First-principles data

r2SCAN+rVV10//rev-vdW-DF2 gives the reaction AlH(EtCp)* → AlH* + (EtCp)* on Al-terminated Ni2Al3(10-11) (remark: this method puts whole depositions too far uphill) a reaction energy (each species adsorbed separately) of -0.77 eV.
rev-vdW-DF2 gives an ordered monolayer of the alkyne C20H38 (R-C≡CH → RCC* + ½ H2, R = octadecyl) on clean RuAl(110) (3.99 molecules per nm², 1 per cell) (remark: this kind of calculation missed its lab check; r2SCAN+rVV10's magnetism here may be an artefact; such changes were mostly too negative) a change in work function on coating of -0.73 eV.
r2SCAN ΔSCF on r2SCAN+rVV10 geometries predicts that a C atom (bonded to 2 H, C and S) of intact adsorbed BuSH on pristine (-111) facet of m-HfO2 (coverage 0.76 per nm²) (remark: not checked against measurements) has a core-level C 1s binding-energy shift (relative to C bonded to 2 H, C and S in gaseous BuSH) of -0.50 eV, an initial-state part of the C 1s shift (relative to C bonded to 2 H, C and S in gaseous BuSH) of 0.85 eV and a final-state (screening) part of the C 1s shift (relative to C bonded to 2 H, C and S in gaseous BuSH) of -1.35 eV.
PBEsol predicts that tetragonal (P42/nmc) Hf0.5Zr0.5O2:Sr with Sr at a cation-site fraction of 6.25% and compensating V_O at an O-site fraction of 3.12% (clamped to the polar phase's (001) plane at +2% biaxial strain, in its own lowest orientation, one quasi-random Hf15Zr15Sr2O62 cell) (remark: not checked against measurements; the tetragonal cell is distorted, and is tetragonal only on average) has a mean optical permittivity of 5.15.
PBEsol on r2SCAN geometries gives Y diffusion by exchange with a vacancy in molybdenum monocarbide (P-6m2, No. 187) (on Mo's site, paired with a vacancy of Mo) (remark: not checked against measurements; activation energies built on it missed their lab check) a migration barrier (within the (001) plane) of 3.78 eV, a upper bound on the migration barrier (in all three dimensions) of 3.88 eV and a top of the highest hop in which the guest moves (above the lowest guest-vacancy pair) of 1.29 eV.
HSE06 gives an O vacancy close to the o-HfO2(100)/a-SiO2 heterointerface (3.3 Å into the amorphous SiO2 from interface 2, at a site bonded to 2 Si) (remark: one site in one model; this method missed its lab check; includes rebonding) a mass-weighted displacement ΔQ between the charge states (+2/0) of 13.6 amu^½ Å.
r2SCAN+rVV10 gives one NH3 molecule in amorphous As2Se3 (at one cell's bottleneck, centred 2.27 Å from the nearest atom of the undisturbed glass, closest contact H to Se 2.64 Å, at the transition state) (remark: a learned potential made the glass; a lower path may be missing) a harmonic wavenumber of the guest with the glass held still (highest mode) of 3530 cm-1, a harmonic wavenumber of the guest with the glass held still (2nd highest mode) of 3510 cm-1, a harmonic wavenumber of the guest with the glass held still (3rd highest mode) of 3400 cm-1, a harmonic wavenumber of the guest with the glass held still (4th highest mode) of 1630 cm-1, a harmonic wavenumber of the guest with the glass held still (5th highest mode) of 1600 cm-1 and a harmonic wavenumber of the guest with the glass held still (6th highest mode) of 1080 cm-1.
PBEsol on HSE06 geometries predicts that Sn on Zn's site with added H (charge +1; 6.2 Å into the amorphous InGaZn4O7 from the interface; nearest its centre are O at 1.4 Å, O at 1.6 Å and H at 1.7 Å) in a stack of all-amorphous Al2O3-on-InGaZn4O7 stack (remark: atoms' shifts narrowly missed their lab check; one small model of the interface; includes a wider rearrangement of the stack) has an initial-state O 1s binding-energy shift caused by the defect (one atom 2.9 Å from the defect's centre) of 0.05 eV, an initial-state O 1s binding-energy shift caused by the defect (one atom 3.1 Å from the defect's centre, the lower in value of 2 sorts there) of 0.13 eV, an initial-state O 1s binding-energy shift caused by the defect (one atom 3.1 Å from the defect's centre, the higher in value of 2 sorts there) of 0.41 eV, an initial-state Zn 2p binding-energy shift caused by the defect (one atom 3.1 Å from the defect's centre) of 0.60 eV, an initial-state O 1s binding-energy shift caused by the defect (one atom 3.2 Å from the defect's centre) of 0.44 eV and an initial-state Zn 2p binding-energy shift caused by the defect (one atom 3.3 Å from the defect's centre) of 0.50 eV.
r2SCAN+rVV10 predicts that GaN(10-10) terminated by one OH per top Ga and one H per top N, loaded with 4.1 HF/nm² (0.99 nm² cell) (remark: a rebuilt layer, which a real surface needn't reach) has a shift of the vacuum level from the unmodified surface (against the potential deep in the slab) of -0.36 eV.
RPBE//r2SCAN+rVV10 predicts that the etch step *AsH2 + *AsH → *As + AsH3(g) (AsH3 forming from AsH2 and a neighbouring AsH; once the site has reacted with 3 HBr) on clean GaAs(110) (1.35 nm² cell) (remark: not checked against measurements; a better way to the gas may need less; the product's form varies between like surfaces) has a desorption energy of the gaseous product of 0.27 eV.
r2SCAN+rVV10//rev-vdW-DF2 predicts that the fragmentation of surface-bound MoO(HCl)(NH2)Cl3 into surface-bound MoO(NH2)Cl3 and HCl on the (001) face of beta-Mo2N terminated by molybdenum and nitrogen (remark: this method puts whole depositions too far uphill) has a reaction energy (each species adsorbed separately) of -2.01 eV.
r²SCAN gives an As–H defect pair (As(B)–H(i)) in zinc-blende boron monoarsenide (charge +1, C3v symmetry, local vibrational mode: the 2nd highest of 2, a bend or wag of H across its bond to As, 2-fold degenerate) (remark: the cell may be too small) a share of the mode's kinetic energy (on the defect's H) of 0.96.
r2SCAN+rVV10 gives (1-102)-oriented α-Al2O3 with 12.3 HF/nm² adsorbed on a previously adsorbate-free surface (1.22 nm² cell) (remark: a rebuilt layer, which a real surface needn't reach) a mean Bader charge before the modification (lifted surface O bonded to 2 H of the added atoms) of -1.70 e and a mean Bader charge after the modification (lifted surface O bonded to 2 H of the added atoms) of -1.19 e.
r2SCAN+rVV10 predicts that the reaction O-H* + InMe3 → O-InMe2* + CH4 (first ligand exchange) on α-cristobalite SiO2(101) with 2.4 OTMS and 2.4 OH per nm² (1.63 nm² cell) (remark: this method missed its lab check on barriers) has an activation barrier (from the adsorbed state) of 0.71 eV, a transition-state energy (relative to the separated reactants) of -0.01 eV, a reverse barrier (from the adsorbed products) of 1.43 eV and an overall barrier (largest rise from any state to a later one, desorption included) of 0.71 eV.
transition-state theory with Eckart tunneling on PW6B95-D3(BJ)//ωB97X-D3(BJ) predicts that the gas-phase ligand exchange Ir(EtCp)(CO)2 + AlH3 → IrH(CO)2 + AlH2(EtCp) (remark: not checked against measurements; in ωB97M-V at 300 °C it's limited by the products' separation, so only an upper bound; one step's saddle wasn't found in DFT) has a log10 of the rate constant in cm³ molecule⁻¹ s⁻¹ (100 °C, high-pressure limit) of -21.6, a log10 of the rate constant in cm³ molecule⁻¹ s⁻¹ (200 °C, high-pressure limit) of -18.4, a log10 of the rate constant in cm³ molecule⁻¹ s⁻¹ (300 °C, high-pressure limit) of -16.7 and a log10 of the rate constant in cm³ molecule⁻¹ s⁻¹ (400 °C, high-pressure limit) of -16.1.
r2SCAN+rVV10 gives the band of the O-H stretch of hydrogen-bonded OH bonded to two Zr (one mode per cell) at the reacting site before the step O-HfCl3* + H2O → O-HfCl2(OH)* + HCl (earlier: HfCl4 binds at O-H and loses Cl as HCl) on hydroxyl-covered monoclinic ZrO2(-111) with 4.5 bridged OH groups per nm² (1.3 nm² cell) a mean length of the stretching bonds of 0.969 Å, a Cartesian force constant between the bond's two atoms (along the bond) of 45.0 eV/Å² and a hydrogen-bond length from H to Cl of 2.19 Å.